| compound | system | method | remark | result |
|---|---|---|---|---|
| first-formed intermediate in the aqueous reaction of HF<sub>2</sub>⁻ with the In<sub>2</sub>O<sub>3</sub> model cluster In(OH)F(H<sub>2</sub>O)-OIn(OH)<sub>2</sub>(H<sub>2</sub>O) that breaks the indium–oxygen bond | 3 further explicit waters, etchant at 1 mol/L, a path on which the metal first binds the new group; at this point: with the bond whole and a new group other than water on the metal | ωB97M-V/SMD//B3LYP-D4 | - | In(central)–O(leaving) Wiberg index 0.34; central In atomic charge (IAO) 1.59 e; intrinsic atomic orbital (IAO) charge of the departing oxygen -0.91 e |
| Au_Si–H complex near the Si(001)/Si<sub>4</sub>O<sub>5</sub>N<sub>2</sub> interface | z = 3.4 Å into Si, with z = 0 at interface 1 | r2SCAN | one site in one model; not checked against measurements | energy of passivation with H<sub>2</sub> molecules as the source or sink of atoms (E<sub>F</sub> midway between the Si VBM and CBM, negative if exothermic) -0.07 eV |
| aluminum nitride (AlN) | pair made of an Y atom occupying an Al lattice site and interstitial H, charge 0, spin 1/2, about Cs symmetry, nucleus: H with 2 Al at 2.00 Å, 4 N at 2.04 to 2.28 Å and 1 Y at 2.15 Å, part of the defect and with the most spin | HSE06 | this charge is never the stable one | weakest principal component of the ¹H hyperfine interaction 1081 MHz; ¹H A-tensor principal component of second-largest magnitude 1081 MHz; largest-magnitude eigenvalue of A(¹H) 1088 MHz |
| amorphous In-Ga-Zn-O (In:Ga:Zn = 1:4:1) | O atom (neighbours Ga at 1.82 Å (which has 4 O), Ga at 1.87 Å (5 O), Ga at 2.03 Å (5 O); 2.81 Å from the defect) at an O vacancy (charge 0; the missing O was bonded to 1 In and 2 Ga; nearest metals Ga at 1.8 Å, In at 1.8 Å, Ga at 2.6 Å, Ga at 3.3 Å and Ga at 3.3 Å) | LAK with a full core hole on r2SCAN geometries | such values missed their lab check; a learned potential made the glass | O K-edge onset energy relative to that of the same atom in the defect-free cell -0.22 eV; shift in the center of gravity of the O K-edge absorption relative to the same atom without the defect 0.01 eV |
| non-crystalline HfO<sub>2</sub> with fluorine at an areal density of 6.7 atoms/nm² | band of the antisymmetric Hf-O stretch of O bonded to three Hf (mixed with the Hf-F stretch of F bonded to Hf; one mode per cell), A<sub>cell</sub> = 1.2 nm² | rev-vdW-DF2 | such values missed their lab check in r2SCAN+rVV10; one small patch, and a learned potential made the glass | wave number (harmonic) 673 1/cm |
| otherwise H-covered Si(111) | reaction Br* + H* → HBr(g) (recombinative desorption) at two neighbouring top atoms (Si-Br and Si-H), 1.15 nm² cell | HSE06-D3(BJ)//r2SCAN+rVV10 | its electronic state is in doubt; its k-points omit Γ, so the gap may be too wide; the saddle covers only part of the step | calculated thin-slab band gap including surface states at the transition state 0.57 eV |
| gallium nitride (GaN) | pair made of a Fe atom occupying a Ga lattice site and a N self-interstitial, charge +1, spin 5/2, about C1 symmetry, nucleus: Ga with 4 N at 1.89 to 2.09 Å, 3.48 Å from the atom with the most spin | HSE06 | a state with opposed spins is lower; not HSE06's ground state; the isotropic part lacks core polarization | smallest-magnitude principal value of the ⁶⁹Ga hyperfine tensor 7.34 MHz; ⁶⁹Ga principal hyperfine coupling constant (second largest in magnitude) 7.95 MHz; principal value of A(⁶⁹Ga) with the greatest magnitude 16.3 MHz |
| 4H-SiC(11-20) surface covered with nitrided SiO<sub>2</sub> | N atom (bonded to 1 H at 1.03 Å and 3 Si at 1.88 to 1.90 Å; bonded to the added H; 0.8 Å into the 4H-SiC from the interface) at interstitial H (charge +1; at the interface) in a stack | PBEsol ΔSCF on HSE06 geometries | atoms' shifts narrowly missed their lab check; one small model of the interface | N 1s binding energy shift with respect to the same atom without the defect 2.67 eV; initial-state contribution to the N 1s core-level shift relative to the same atom without the defect 2.48 eV; screening part of the defect-induced N 1s core-level shift (same atom, with vs. without the defect) 0.19 eV |
| cubic STO | Cd atom occupying a Ti lattice site | r2SCAN | - | shortest Cd–O bond length, q = 0 2.12 Å; off-center displacement of Cd (charge state 0) 0.16 Å; shortest Cd–O bond length, q = -2 2.14 Å; off-center displacement of Cd (charge state -2) 0.00 Å |
| c-indium(III) oxide | pair made of a Ge atom occupying an In lattice site and a Mg atom occupying an In lattice site, charge +1, spin 1/2, on the In site with 6 O at a mean 2.18 Å and the In site with 6 O at a mean 2.19 Å, about C1 symmetry, nucleus: In with 6 O at 2.14 to 2.27 Å, 4.59 Å from the atom with the most spin | PBEsol on HSE06 geometries | a lower, rearranged state exists | C<sub>Q</sub>(¹¹⁵In) 102 MHz; Voronoi atomic spin population ρ 0.004 electrons |
| ZrBr* decomposition into Zr* and Br* on the Al-terminated (110) surface of D0₂₃-structured ZrAl<sub>3</sub> | - | RPBE//rev-vdW-DF2 | - | E<sub>a</sub> from the adsorbed reactant 1.19 eV |
| gas-phase dissociative electron attachment e⁻ + Y(NH2)(OiPr)2 → Y(OiPr)2 + NH2⁻ | - | PBE0-D3(BJ)//ωB97X-D3(BJ) | not checked against measurements | thermochemical reaction threshold ΔE(0 K) 3.31 eV |
| dissociation of adsorbed N<sub>2</sub>H<sub>4</sub> into 2 adsorbed NH<sub>2</sub> on Rh(111) at a Cp precoverage of 1.9 nm⁻² | lateral cell area: 1.57 nm² | RPBE//rev-vdW-DF2 | - | E<sub>a</sub> from the adsorbed reactant 0.63 eV; reverse barrier height, E<sub>b</sub>,rev, from products at infinite separation on the surface 1.72 eV |
| an In dangling bond (backed by two P and one O) with Si in place of the In near the interface of Al2O3 on In-terminated InP(001) | 0.4 Å into the InP from interface 1, the upper cation-terminated (001) face of InP against Al2O3 | HSE06 | one site in one model; the defect moves or rebonds away from this site | M<sub>tot</sub> (spin) for charge state +2 0.00 μ_B; length of the shortest bond formed by the Si atom, with O, charge state +2 1.585 Å; partial charge of the silicon atom from intrinsic atomic orbitals, charge state +2 1.00 e |
| Si<sub>3</sub>N<sub>4</sub> (amorphous, with F and NH, rearranged) | one impact of a neutral 5 eV H atom, normal incidence at 0 K, aimed 0.1 Å off the highest Si, the path missing an F 0.6 Å above the top by 0.69 Å and an Si 0.8 Å below the top by 0.10 Å, z measured downward from the host's highest atom, negative above it | r2SCAN molecular dynamics | the total energy wasn't well conserved; one trajectory, not a mean; a learned potential made the glass | increase in potential energy at t = 14.6 fs 0.72 eV; increase in potential energy at t = 16.9 fs 0.63 eV; increase in potential energy at t = 24.1 fs 3.85 eV; increase in potential energy at t = 26.4 fs 2.09 eV; increase in potential energy at t = 36.7 fs 0.73 eV; increase in potential energy at t = 44.1 fs 0.83 eV |
| gallium phosphide (GaP) | Ir atom occupying a Ga lattice site, M<sub>tot</sub> = 1 μ_B at q = +1, M<sub>tot</sub> = 0 μ_B at q = 0 | r2SCAN + one-dimensional multiphonon theory with HSE06 coupling | the spin is unsure; from an extrapolated curve; such values missed their lab check badly, and real capture can be far faster | hole-capture cross section of the 0 charge state at 300 K, direct multiphonon process 4.5e-16 cm² |